DFT results

## trigonal ordered Ga0.5Al0.5Te0.375Se0.125S0.5 (No. 156)
MS-PBEl results
remark: doubtful: it includes the strain energy of another functional's geometry
ΔH_mix relative to GaAlTeS (P3m1) and GaAlSeS (P3m1): 1.210 meV per atom